tetragonal Ca3BN3 [P4/mmm, no. 123], bands: hse06, direction: fastest, kelvin: 300, field: 100, length: 50 | ensemble Monte Carlo (on r²SCAN's valleys corrected by HSE06) | average electron velocity over the first 50 nm at 100 kV/cm: 0.89 10⁷ cm/s | MC-simulated electron mobility μn along the applied field: 150 cm² V⁻¹ s⁻¹
monoclinic ordered Ga0.25Al0.75N [Pm, no. 6], bands: hse06, direction: fastest, kelvin: 300, field: 100, length: 50 | ensemble Monte Carlo (on r²SCAN's valleys corrected by HSE06) | average electron velocity over the first 50 nm at 100 kV/cm: 1.77 10⁷ cm/s | MC-simulated electron mobility μn along the applied field: 1300 cm² V⁻¹ s⁻¹